Computed values

Compound  System  Functional  Remark  log base 10 of the number of barrier crossings per second per open site from the gas at 25 °C and 1 Torr  log base 10 of the number of barrier crossings per second per open site from the gas at 250 °C and 1 Torr  log base 10 of the number of barrier crossings per second per open site from the gas at 600 °C and 1 Torr
H-Si(111) surface with each top Si atom singly terminated  etch step (*Si)GeH2Cl + HF(g) → *SiH + GeH2ClF(g) (HF breaking the last Ge-Si back bond), simulation box with 1.15 nm² in-plane area  transition-state theory on RPBE//r²SCAN+rVV10  r2SCAN+rVV10 missed its lab check on barriers  -26.6  -14.0  -7.1